DFT results

formula  symmetry  system  method  remark  result
triclinic Ba₃Al₄O₉  P1̄, no. 2  La(Ba), 2i site at (0.18, 0.56, 0.15), under the growth conditions most favorable for the defect  r2SCAN with HSE06 band edges  further charges may be stable  formation energy (charge +1, Fermi level at VBM) -3.60 eV
cubic Ba₂SrSeO₆  Fm3̄m, no. 225  Srᵢ, at the defect's most favorable μ limit  r2SCAN with HSE06 band edges  further charges may be stable  formation energy (charge +2, Fermi level at VBM) 2.33 eV; formation energy (charge +1, Fermi level at VBM) 5.29 eV
rhombohedral Ba₃W₂O₉  R3̄c, no. 167  Cl(O), 18e site, x = 0.85, y = 0, z = 0.25, in the growth limit that most favours the defect  r2SCAN with HSE06 band edges  further charges may be stable  formation energy (charge +1, Fermi level at VBM) -1.40 eV; formation energy (charge 0, Fermi level at VBM) 2.54 eV
Sr3GeO  Pnma  N on O's site, in the growth that favours it most  r2SCAN+rVV10 with HSE06 band edges  Its formation energy is below zero at every Fermi level, so either the crystal takes up this defect in bulk, or a competing phase that would limit it isn't listed  formation energy (charge 0, Fermi level at VBM) -0.20 eV; formation energy (charge -1, Fermi level at VBM) -0.20 eV
tetragonal Cu₂MgSiS₄  I4̄2m, no. 121  Mn(Mg), at the defect's most favorable μ limit  r2SCAN with HSE06 band edges  -  formation energy (charge 0, Fermi level at VBM) -0.01 eV
cubic YInF₆  Fm3̄m, no. 225  Mg(In), at the defect's most favorable μ limit  r2SCAN with HSE06 band edges  further charges may be stable  formation energy (charge 0, Fermi level at VBM) 1.18 eV
cubic Tb₃Cu₃Sb₄  I4̄3d, no. 220  Gd(Tb), at the defect's most favorable μ limit  r2SCAN with HSE06 band edges  -  formation energy (charge 0, Fermi level at VBM) -0.01 eV
monoclinic BaIn₂O₄  P2₁/m, no. 11  Mg(In), 2e site, x = 0.84, y = 0.25, z = 0.89, in the growth limit that most favours the defect  r2SCAN with HSE06 band edges  -  formation energy (charge 0, Fermi level at VBM) 1.53 eV
Cd2BeO3  Cmc21  interstitial Cd, in the growth that favours it most  r2SCAN with HSE06 band edges  further charges may be stable  formation energy (charge +2, Fermi level at VBM) -0.98 eV; formation energy (charge +1, Fermi level at VBM) 1.05 eV
cubic PoO₂  Fm3̄m, no. 225  Poᵢ, at the defect's most favorable μ limit  r2SCAN with HSE06 band edges  -  formation energy (charge +2, Fermi level at VBM) 0.91 eV
monoclinic Li₃NbO₄  P2/c, no. 13  Mn(Li), defect at 2f (0.5, 0.87, 0.25), synthesis conditions under which it forms most readily  r2SCAN with HSE06 band edges  further charges may be stable  formation energy (charge 0, Fermi level at VBM) 1.97 eV
β-HfMo₂O₈  -  Oᵢ, at the defect's most favorable μ limit  r2SCAN with HSE06 band edges  -  formation energy (charge +2, Fermi level at VBM) -1.46 eV; formation energy (charge +1, Fermi level at VBM) 0.57 eV
LiNbO3-type ZnTiO3  R3c  Al on Zn's site, in the growth that favours it most  r2SCAN with HSE06 band edges  further charges may be stable  formation energy (charge 0, Fermi level at VBM) 0.97 eV
high-pressure clinoenstatite (MgSiO₃)  C2/c, no. 15  Co(Mg), 4e site, x = 0, y = 0.1, z = 0.25, in the growth limit that most favours the defect  r2SCAN with HSE06 band edges  -  formation energy (charge +2, Fermi level at VBM) -1.96 eV
Cu6NbVTe8  P-42m  Gd on Cu's site, site 2g at 0 0 0.25, in the growth that favours it most  r2SCAN+rVV10 with HSE06 band edges  further charges may be stable  formation energy (charge +2, Fermi level at VBM) 1.76 eV
monoclinic Ga₄SiO₈  C2/m, no. 12  Ga(Si), at the defect's most favorable μ limit  r2SCAN with HSE06 band edges  further charges may be stable  formation energy (charge 0, Fermi level at VBM) 0.66 eV
α-NaFeO2-type SrHfN₂  -  Eu(Sr), at the defect's most favorable μ limit  r2SCAN with HSE06 band edges  -  formation energy (charge +2, Fermi level at VBM) -0.22 eV; formation energy (charge +1, Fermi level at VBM) -0.61 eV; formation energy (charge 0, Fermi level at VBM) 0.24 eV
cubic perovskite KMgF₃  -  S(F), at the defect's most favorable μ limit  r2SCAN with HSE06 band edges  further charges may be stable  formation energy (charge +3, Fermi level at VBM) -3.13 eV; formation energy (charge +2, Fermi level at VBM) -1.57 eV; formation energy (charge +1, Fermi level at VBM) 0.26 eV
tetragonal Cd₃SiO₅  P4/nmm, no. 129  As(Si), at the defect's most favorable μ limit  r2SCAN with HSE06 band edges  -  formation energy (charge 0, Fermi level at VBM) 0.37 eV
rhombohedral Ga₃AlO₆  R3̄, no. 148  Ho(Ga), 6c site at fractional coordinates (0, 0, 0.18), growth optimized for forming this defect  r2SCAN with HSE06 band edges  -  formation energy (charge +2, Fermi level at VBM) 1.05 eV
orthorhombic K₂TiO₃  Cmcm, no. 63  Al(Ti), at the defect's most favorable μ limit  r2SCAN with HSE06 band edges  -  formation energy (charge 0, Fermi level at VBM) 1.86 eV
orthorhombic Ag₂O₃  Fdd2, no. 43  Co(Ag), in equilibrium with the competing phases the host would decompose into  r2SCAN with HSE06 band edges  further charges may be stable  formation energy (charge +2, Fermi level at VBM) 0.24 eV; formation energy (charge +1, Fermi level at VBM) -0.04 eV
monoclinic Ba₂BiTaO₆  -  La(Ba), at the defect's most favorable μ limit  r2SCAN with HSE06 band edges  The perfect crystal gains by a distortion that a defect or a carrier set off in another calculation, so it is probably unstable at 0 K, and these numbers are for the undistorted form  formation energy (charge +1, Fermi level at VBM) -0.61 eV; formation energy (charge -1, Fermi level at VBM) 5.34 eV
orthorhombic Al₂Mo₃O₁₂  -  Alᵢ, at the defect's most favorable μ limit  r2SCAN with HSE06 band edges  -  formation energy (charge +1, Fermi level at VBM) 0.71 eV